Q: What does r²SCAN with half a core hole give for an O atom (neighbours Ga at 1.83 Å (which has 4 O), In at 2.07 Å (6 O), In at 2.19 Å (5 O)) in amorphous In-Ga-Zn oxide (In:Ga:Zn = 2:3:1) (defect-free, quenched sample 6, 1 eV broadening, energy scale calibrated to ZnO's measured peak) (remark: not checked against measurements; a learned potential made the glass)?
A: The peak cross-section of the O K-edge absorption (1st of 4 peaks) is 1.13 Mb, the peak cross-section of the O K-edge absorption (2nd of 4 peaks) is 0.82 Mb, the peak cross-section of the O K-edge absorption (3rd of 4 peaks) is 0.69 Mb and the peak cross-section of the O K-edge absorption (4th of 4 peaks) is 0.58 Mb.